DFT results

Compound	Symmetry	System	Functional	Remark	Result
monoclinic hafnium oxide	P21/c	-	r²SCAN	-	1D RMS atomic displacement (O, 0 K) 5.2 pm; 1D RMS atomic displacement (O, 300 K) 7.0 pm; 1D RMS atomic displacement (Hf, 0 K) 2.6 pm; 1D RMS atomic displacement (Hf, 300 K) 5.3 pm
Fe2V2O7 (iron vanadium oxide)	C2/m	-	r²SCAN+U and HSE06	-	max. polar LO freq. 1002 cm⁻¹
Li2BeSiO4 (lithium beryllium silicate)	C2221	-	r²SCAN	-	√⟨u²⟩ per Cartesian component for Li at 0 K 0.081 Å; √⟨u²⟩ per Cartesian component for Be at 0 K 0.058 Å; √⟨u²⟩ per Cartesian component for Si at 0 K 0.040 Å; √⟨u²⟩ per Cartesian component for O at 0 K 0.053 Å
Pt5GaP (platinum gallium phosphide)	P4/mmm	n-type carriers	HSE06 with spin–orbit coupling	-	Seebeck coefficient S at T = 300 K and doping concentration 1e+18 cm⁻³ 1 μV/K; Seebeck coefficient S at T = 300 K and doping concentration 1e+19 cm⁻³ 1 μV/K; Seebeck coefficient S at T = 300 K and doping concentration 1e+20 cm⁻³ 1 μV/K; Seebeck coefficient S at T = 300 K and doping concentration 1e+21 cm⁻³ -4 μV/K
FeTi2O5 (iron dititanate)	C2/c	absolute temperature 300 K	r²SCAN+U	-	frequency ω at which the normalized cumulative κ_L of 100 nm grains reaches 50% 98 cm⁻¹; frequency ω at which the normalized cumulative κ_L of 100 nm grains reaches 90% 305 cm⁻¹
monoclinic copper germanium sulfide	-	holes	r²SCAN with spin–orbit coupling	The undoped crystal's own electrons and holes change the coefficient by 10 μV/K or more up to 10¹⁹ per cm³ at 600 K and up to 10¹⁹ at 900 K, and the second set's often at heavier doping and lower temperature too. Those values, of which some even have their sign reversed, hang on the gap, and on giving electrons and holes the same relaxation time. r2SCAN usually makes a gap too narrow. HSE06 gives these bands a gap of 1.20 eV	Seebeck coefficient S at T = 900 K and doping concentration 1e+18 cm⁻³ -76 μV/K; Seebeck coefficient S at T = 900 K and doping concentration 1e+19 cm⁻³ 172 μV/K; Seebeck coefficient S at T = 900 K and doping concentration 1e+20 cm⁻³ 337 μV/K; Seebeck coefficient S at T = 900 K and doping concentration 1e+21 cm⁻³ 163 μV/K
MgZn3S4 (magnesium zinc sulfide)	P-43m	holes	HSE06 with spin–orbit coupling	-	Seebeck coefficient S at T = 600 K and doping concentration 1e+18 cm⁻³ 702 μV/K; Seebeck coefficient S at T = 600 K and doping concentration 1e+19 cm⁻³ 504 μV/K; Seebeck coefficient S at T = 600 K and doping concentration 1e+20 cm⁻³ 310 μV/K; Seebeck coefficient S at T = 600 K and doping concentration 1e+21 cm⁻³ 137 μV/K
BaRu2O8 (barium ruthenium oxide)	C2/m	-	r²SCAN	-	centroid of the phonon DOS 329 cm⁻¹; Debye temperature from the mean phonon frequency 630 K; widest phononic band gap 413 cm⁻¹; energy of zero-point lattice vibrations 61.1 meV per atom; c_v at 298 K 0.457 J g⁻¹ K⁻¹
O7STe2	Pmn21	-	r²SCAN+rVV10 and r²SCAN	-	stiffness matrix element C44 28.1 GPa; stiffness matrix element C55 28.3 GPa; stiffness matrix element C66 24.0 GPa
BaIn2Te4 (barium indium telluride)	Cccm	holes	r²SCAN with spin–orbit coupling	The undoped crystal's own electrons and holes change the coefficient by 10 μV/K or more up to 10¹⁸ per cm³ at 900 K, and the second set's often at heavier doping and lower temperature too. Those values hang on the gap, and on giving electrons and holes the same relaxation time. r2SCAN usually makes a gap too narrow. HSE06 gives these bands a gap of 1.40 eV	Seebeck coefficient S at T = 300 K and doping concentration 1e+18 cm⁻³ 555 μV/K; Seebeck coefficient S at T = 300 K and doping concentration 1e+19 cm⁻³ 358 μV/K; Seebeck coefficient S at T = 300 K and doping concentration 1e+20 cm⁻³ 172 μV/K; Seebeck coefficient S at T = 300 K and doping concentration 1e+21 cm⁻³ 45 μV/K
Na5Tm4Si4O16F	I-4	-	r²SCAN	-	largest squared electromechanical coupling factor for thickness-shear vibration 0.6 %; highest transverse thin-film piezoelectric coefficient e_31,f 0.37 C/m²; energy-harvesting figure of merit FOM_max 1.2 GPa
HoRu3B2 (holmium ruthenium boride)	P6/mmm	-	r²SCAN	-	relative increase in electrical resistivity with temperature at 300 K 0.37 % per K; specific electrical resistance at 77 K 7.0 uOhm cm; ρ_wire (8 nm, 300 K, best of three axes) 32 uOhm cm; current-weighted electron mean free path at 300 K 3.0 nm; τ_Drude (300 K) 5.9 fs; electronic thermal conductivity LσT at 300 K (Wiedemann–Franz) 18 W m-1 K-1